Calculated properties

- Ac4N2SeO2 [C2/m]: MACE-MPA-0 (machine-learned potential) (remark: doubtful: the cell and its end members may not have kept one structure) excess enthalpy over a mechanical mixture of C2/m Ac4N2O3 and C2/m Ac4N2Se3 47.08 meV atom⁻¹